* Cs₂FeIF₆ (P4/m): r²SCAN+U net moment 0.00 μB/atom